First-principles data

an NbOI2-type monolayer of NbOClBr (Cl above, Br below), in a form that is antipolar, with alternate rows of cells reversed, on the polar form's lattice by DFT-PBEsol (remark: not checked against measurements) → energy referenced to the polar configuration 1 meV per 8-atom cell